Computed values

Crystal  Symmetry  System  experiment  Functional  Remark  Result
CdHfO3  R-3  pressurized to 6 GPa  -  r²SCAN  -  theoretical smallest direct gap 3.921 eV
ordered Hf0.75Zr0.25O2  Amm2  -  -  evGW0@r2SCAN  -  theoretical smallest direct gap 6.524 eV
NaPb4Ta3O12  Im-3m  on the lattice of NaBa4Ta3O12  -  MN12-SX  -  theoretical smallest direct gap 3.650 eV
C3In3Sc  P6_3/mmc  -  -  HSE12s  -  theoretical smallest direct gap 1.158 eV; hole mass (harmonic mean over directions) 0.237 m_e
Mg6O8Sn  Fm-3m  -  -  PBEsol  -  theoretical smallest direct gap 3.779 eV
C2H4S2  Pna21  -  -  B3LYP  -  theoretical smallest direct gap 3.669 eV
stannite Cu2HgGeS4  I-42m  -3% biaxial strain in the (110) plane  unstrained Cu2HgGeS4 (high-temperature orthorhombic, Pmn21): band gap 1.6 eV  LDA  doubtful: the gap is so narrow that the bands may be crossed or inverted  theoretical smallest direct gap 0.041 eV
C2CaO6Sn  R-3  biaxial ε∥ = -1.5%, (0001) plane  -  r²SCAN  -  theoretical smallest direct gap 3.841 eV
GaP  Pa-3  on the lattice of GaAs  unstrained GaP (phase not stated): smallest direct gap 2.77 eV (4 K)  HSE06  -  theoretical smallest direct gap 0.607 eV
O8Sn3Ti  Immm  biaxial ε∥ = -1%, (001) plane  -  HSE06  -  theoretical smallest direct gap 4.011 eV; hole mass (harmonic mean over directions) 1.492 m_e; energy relative to the unstrained cell 4.695 meV/atom; mean in-plane stress, positive in tension -6.096 GPa
CuOScSe  R-3m  -  -  HSE06  -  theoretical smallest direct gap 1.976 eV
C4H7I2NS2  Cc  ε_[010] = +0.8%, uniaxial  -  HSE06  -  theoretical smallest direct gap 3.251 eV
Zn2Pb3S3Se2  R-3m  -  -  AM05  -  theoretical smallest direct gap 0.564 eV
AgCaLaSSe2  Cmcm  -  -  HSE06  -  theoretical smallest direct gap 2.487 eV
CdO2Sn  Pmm2  pressurized to 4 GPa  -  HISS  -  theoretical smallest direct gap 1.635 eV; hole mass (harmonic mean over directions) 0.497 m_e
calcite-type BInO3  -  +2% strain along [1-100], no Poisson relaxation  -  r²SCAN  -  theoretical smallest direct gap 3.761 eV
Nb2Rh2TlSb  I-42d  -  -  HSE06  -  theoretical smallest direct gap 0.960 eV; shear modulus (Hill average) 67.30 GPa; Young's modulus (Hill average) 178.8 GPa; elastic constant C11 260.5 GPa; elastic constant C12 129.2 GPa; elastic constant C13 130.4 GPa
TiBr2I2  Cmmm  -  -  r2SCAN+D3(BJ)  -  theoretical smallest direct gap 0.461 eV
wurtzite SZn  P6_3mc  biaxial ε∥ = +1.5%, (11-20) plane  unstrained SZn (2H, P63mc): band gap 3.91 eV (2 K, gap at Gamma)  AM05  -  theoretical smallest direct gap 2.095 eV
O6PtSbTl  P312  -  -  HSE06  -  theoretical smallest direct gap 2.054 eV
BiFO  R-3m  -  BiFO (P4/nmm): band gap 3.6 eV (approximate value)  r2SCAN0  -  theoretical smallest direct gap 5.573 eV
F2Li2Pb2STe  P4mm  -  -  B3LYP  -  theoretical smallest direct gap 2.482 eV; median energy of the optical transitions 5.919 eV
C4H5N3O2  P1  pressurized to 8 GPa  -  EV93  -  theoretical smallest direct gap 2.096 eV
F6K2NNa  Fm-3m  -  -  GW (G0W0@PBE)  -  theoretical smallest direct gap 5.854 eV